r2SCAN+rVV10 gives the reaction O-InMe(dmp)* + NH3 → O-In(NH2)(dmp)* + CH4 (co-reactant's ligand exchange; following O-H* + InMe2(dmp) → O-InMe(dmp)* + CH4; the grafted In is bonded to one O of the surface; dmp = 3-dimethylaminopropyl) on (101) surface of α-cristobalite SiO2 with 4.9 Q³ silanols per nm² (cell area 1.63 nm²) a highest occupied level of the slab (before the step, relative to vacuum) of -5.78 eV and a lowest unoccupied level of the slab (before the step, relative to vacuum) of -1.01 eV.